First-principles data

Q: What does r2SCAN+U give for Li2MgF4 [Cmmm, No. 65] (nonmagnetic calculation)?
A: The heat of formation is -3.39 eV atom⁻¹.

Task: estimate the r2SCAN+rVV10 result for AlC2O3 [C2/m].
Answer: ε(0) 5.4